Simulation summary

orthorhombic Ca₈Rh₂Au₃ [Cmmm, orthorhombic] was studied in DFT (r2SCAN), where its Re εr at 633 nm wavelength equals -8.2 and its optical dielectric constant (imaginary part, 633 nm) equals 13. orthorhombic Sr₃Mg₉Ag₂ [Immm, orthorhombic] was studied in DFT (r2SCAN), where its Re εr at 633 nm wavelength equals -13 and its optical dielectric constant (imaginary part, 633 nm) equals 8.2. monoclinic Mg₄Au₂In₅ [P2/m, monoclinic] was studied in DFT (r2SCAN), where its Re εr at 633 nm wavelength equals -30 and its optical dielectric constant (imaginary part, 633 nm) equals 17. orthorhombic Sr₂Cu₂Ag [Immm, orthorhombic] was studied in DFT (r2SCAN), where its Re εr at 633 nm wavelength equals -8.6 and its optical dielectric constant (imaginary part, 633 nm) equals 9.0. hexagonal Rh₃Sb [P6₃/mmc, hexagonal] was studied in DFT (r2SCAN), where its Re εr at 633 nm wavelength equals -1.7 and its optical dielectric constant (imaginary part, 633 nm) equals 40. Within DFT (r2SCAN), tetragonal Zr₂AgZn [P4/mmm, tetragonal] is found to have a Re εr at 633 nm wavelength of -4.2 and an optical dielectric constant (imaginary part, 633 nm) of 15. Sr2Au4In3Al [P-4m2] was studied in DFT (r2SCAN), where its Re εr at 633 nm wavelength equals -13 and its optical dielectric constant (imaginary part, 633 nm) equals 20. Ba2AgGa3Al4 [P-4m2] was studied in DFT (r2SCAN), where its Re εr at 633 nm wavelength equals 2.7 and its optical dielectric constant (imaginary part, 633 nm) equals 28. SrPdCu [Imma] was studied in DFT (r2SCAN), where its Re εr at 633 nm wavelength equals -3.0 and its optical dielectric constant (imaginary part, 633 nm) equals 16. Within DFT (r2SCAN), Ni2IrCu [Cmmm] is found to have a Re εr at 633 nm wavelength of -15 and an optical dielectric constant (imaginary part, 633 nm) of 24. Within DFT (r2SCAN), LaYNi2Ga2 [P-3m1] is found to have a Re εr at 633 nm wavelength of -6.3 and an optical dielectric constant (imaginary part, 633 nm) of 14. orthorhombic Ru₂AuAl₃ [Cmmm, orthorhombic] was studied in DFT (r2SCAN), where its Re εr at 633 nm wavelength equals 4.5 and its optical dielectric constant (imaginary part, 633 nm) equals 20. Within DFT (r2SCAN), tetragonal Sr₂Ca₄As₃F₂ [I4/mmm, tetragonal] is found to have a Re εr at 633 nm wavelength of 5.5 and an optical dielectric constant (imaginary part, 633 nm) of 1.9. cubic BaIrZn₃ [Pm-3m, cubic] was studied in DFT (r2SCAN), where its Re εr at 633 nm wavelength equals 6.5 and its optical dielectric constant (imaginary part, 633 nm) equals 3.8. Within DFT (r2SCAN), hexagonal CaAgSi [P-6m2, hexagonal] is found to have a Re εr at 633 nm wavelength of -0.80 and an optical dielectric constant (imaginary part, 633 nm) of 19. Within DFT (r2SCAN), hexagonal Ta₂Co₃P [P6₃/mmc, hexagonal] is found to have a Re εr at 633 nm wavelength of -3.3 and an optical dielectric constant (imaginary part, 633 nm) of 22. Within DFT (r2SCAN), tetragonal Sc₂Rh₄ZnIn [P4/mmm, tetragonal] is found to have a Re εr at 633 nm wavelength of -5.1 and an optical dielectric constant (imaginary part, 633 nm) of 16. Within DFT (r2SCAN), tetragonal YCoRu₂C [P4/mmm, tetragonal] is found to have a Re εr at 633 nm wavelength of 9.1 and an optical dielectric constant (imaginary part, 633 nm) of 22. hexagonal YPtP [P6₃/mmc, hexagonal] was studied in DFT (r2SCAN), where its Re εr at 633 nm wavelength equals 0.29 and its optical dielectric constant (imaginary part, 633 nm) equals 9.1. TlCuSn2S4 [Cmcm] was studied in DFT (r2SCAN), where its Re εr at 633 nm wavelength equals 5.3 and its optical dielectric constant (imaginary part, 633 nm) equals 4.5. tetragonal In₂AlSe₄ [I-42m, tetragonal] was studied in r²SCAN+rVV10, where its Re εr at 633 nm wavelength equals 6.3 and its optical dielectric constant (imaginary part, 633 nm) equals 1.3. Within DFT (r2SCAN), orthorhombic La₂Pd₃Ge₃ [Pmmn, orthorhombic] is found to have a Re εr at 633 nm wavelength of 0.23 and an optical dielectric constant (imaginary part, 633 nm) of 10. hexagonal LaPt₄Al₆ [P-6m2, hexagonal] was studied in DFT (r2SCAN), where its Re εr at 633 nm wavelength equals -4.0 and its optical dielectric constant (imaginary part, 633 nm) equals 14. tetragonal Mg₄NiRh [P4/mmm, tetragonal] was studied in DFT (r2SCAN), where its Re εr at 633 nm wavelength equals -4.7 and its optical dielectric constant (imaginary part, 633 nm) equals 12. tetragonal Ba₂PdPaO₆ [P4/mmm, tetragonal] was studied in DFT (r2SCAN), where its Re εr at 633 nm wavelength equals 2.0 and its optical dielectric constant (imaginary part, 633 nm) equals 0.90. Within DFT (r2SCAN), monoclinic ZrAgZn [C2/m, monoclinic] is found to have a Re εr at 633 nm wavelength of -3.5 and an optical dielectric constant (imaginary part, 633 nm) of 20. Within DFT (r2SCAN), tetragonal YCoP [I4₁md, tetragonal] is found to have a Re εr at 633 nm wavelength of -6.2 and an optical dielectric constant (imaginary part, 633 nm) of 14. tetragonal ThNiAs [I4₁md, tetragonal] was studied in DFT (r2SCAN), where its Re εr at 633 nm wavelength equals 9.0 and its optical dielectric constant (imaginary part, 633 nm) equals 17. orthorhombic Cs₂ScTe₃ [Cmcm, orthorhombic] was studied in r²SCAN+rVV10, where its Re εr at 633 nm wavelength equals 4.2 and its optical dielectric constant (imaginary part, 633 nm) equals 0.87. tetragonal Y₂Pd₃GaAl₄ [P-4m2, tetragonal] was studied in DFT (r2SCAN), where its Re εr at 633 nm wavelength equals -9.5 and its optical dielectric constant (imaginary part, 633 nm) equals 11. D024 TiPd3 [P63/mmc] was studied in DFT (r2SCAN), where its Re εr at 633 nm wavelength equals 6.3 and its optical dielectric constant (imaginary part, 633 nm) equals 57. Within r²SCAN+rVV10, orthorhombic CaY₄Sb₅ [Immm, orthorhombic] is found to have a Re εr at 633 nm wavelength of 4.1 and an optical dielectric constant (imaginary part, 633 nm) of 8.2.